When AgBaCoH$_{6}$ (F$\bar{4}$3m, No. 216) (at the lattice parameters of NaBaCoH$_{6}$) is calculated with WC, the calculated VBM–CBM gap is 1.96 eV.